First-principles data

Calculations on SiGeS<sub>4</sub> in I-4, tetragonal (-3% equibiaxial strain in (100), other strain components zero) with PBEsol yield an electron effective mass of 0.65 electron masses. With PBEsol, we obtain for Pt<sub>3</sub>HgIn<sub>2</sub> in P4/mmm, tetragonal a formation energy of -0.26 eV per atom. Calculations on Y3Ni4Si4 in Immm with PBEsol yield a lowest optical phonon at the zone centre (negative if imaginary) of 101.0 cm⁻¹. With HSE06+D3, we obtain for C<sub>4</sub>Br<sub>4</sub>S<sub>3</sub> in P-1, triclinic (external pressure of 3 GPa) a calculated band gap of 2.34 eV. Calculations on V<sub>2</sub>ZrPd<sub>4</sub>Ge<sub>2</sub>Si<sub>2</sub> in Immm, orthorhombic (in the unit cell of Hf<sub>2</sub>ZrPd<sub>4</sub>Ge<sub>2</sub>Si<sub>2</sub>) with HSE06 yield a density of states within about 0.4 eV of the Fermi level of 0.457 states/eV per atom. With r2SCAN, we obtain for GaAl7Sb2As6 in Pm a density of 4.047 g/cm³, a mean distance to the nearest neighbour of 2.478 Å, a lattice constant a of 7.108 Å, a lattice constant b of 4.101 Å, a lattice constant c of 13.61 Å and a β of the conventional cell of 100.1 °. With HSE06, we obtain for Cu<sub>2</sub>InBSe<sub>4</sub> in Ama2, orthorhombic a calculated band gap of 0.38 eV. With PBEsol, we obtain for PbSrBiSbO<sub>6</sub> in F-43m, cubic a volume of 15.2 Å³ per atom. Calculations on Mn2CoN in P-6m2 (on the lattice of Mn2IrN) with PBEsol yield a magnetic moment of 0.70 μB per atom. With MACE-MPA-0 (machine-learned potential), we obtain for Zr<sub>5</sub>Cu<sub>3</sub> in P4/mmm, tetragonal a shear modulus (Hill average) of 38.43 GPa, a Young's modulus (Hill average) of 102.7 GPa, an elastic constant C11 of 151.1 GPa, an elastic constant C12 of 72.20 GPa, an elastic constant C13 of 92.37 GPa and an elastic constant C33 of 126.4 GPa. Calculations on YGeNO<sub>2</sub> in Imma, orthorhombic with TM yield a volume of 10.8 Å³ per atom. Calculations on Nb<sub>2</sub>RuCo<sub>3</sub> in R-3m, rhombohedral (+3% equibiaxial strain in (0001), other strain components zero) with SCAN yield a density of states within about 0.2 eV of the Fermi level of 1.528 states/eV per atom. Calculations on K<sub>5</sub>HF<sub>4</sub> in R-3m, rhombohedral with BEEF-vdW yield a calculated band gap of 3.70 eV. Calculations on Sc<sub>5</sub>P<sub>4</sub>S in I4/mmm, tetragonal (external pressure of 3 GPa) with HSE06 yield a volume of 17.9 Å³ per atom. With MS1, we obtain for Fe4Co3NiB4 in Amm2 a magnetic moment of 1.11 μB per atom. With PBEsol+SOC, we obtain for MnCo2Pb in Fm-3m (-1.5% uniaxial strain along [001]) a density of states within about 0.2 eV of the Fermi level of 0.364 states/eV per atom, a largest spin moment on one atom of 3.222 μB and a largest orbital moment on one atom, in size of 0.044 μB. With rev-vdW-DF2, we obtain for NbMoS4 in R3m a formation energy of -1.11 eV per atom. With r2SCAN, we obtain for YNi4Cd in F-43m (+0.5% biaxial strain in the (001) plane) a volume of 14.2 Å³ per atom. Calculations on Ta2W5 in C2/m (+3% biaxial strain in the (001) plane) with CHGNet 0.3.0 (machine-learned potential) yield an energy relative to the unstrained cell of 15.60 meV/atom and a mean in-plane stress, positive in tension of 5.102 GPa. With r2SCAN+D3(BJ), we obtain for C2H3AuClN in P21/m (at 2 GPa) a longest distance from Cl to its first shell of neighbours of 2.283 Å and a change in volume of -10.91 %. Calculations on NbRuCoAl in F-43m, cubic with r2SCAN yield an elastic Debye temperature of 471.4 K. With BEEF-vdW, we obtain for NiCo<sub>4</sub>Ge<sub>2</sub> in R-3m, rhombohedral (+1.5% equibiaxial strain in (0001), other strain components zero) a magnetic moment of 0.31 μB per atom. With PET-OMAD-S (machine-learned potential), we obtain for W<sub>9</sub>Nb<sub>2</sub> in C2/m, monoclinic a bulk modulus of 268 GPa. Calculations on ScTiPd<sub>6</sub> in P4/mmm, tetragonal (+1% (001) biaxial strain) with OFR2 yield an energy relative to the unstrained cell of 1.662 meV/atom and a mean in-plane stress, positive in tension of 1.898 GPa.